Calculated properties

HfO6Si2 in C2, #5 by GGA-PBE → theoretical band gap 5.04 eV